First-principles data

CaLaO4B (space group Pmm2) / r2SCAN / magnetic moment 0.00 μB/atom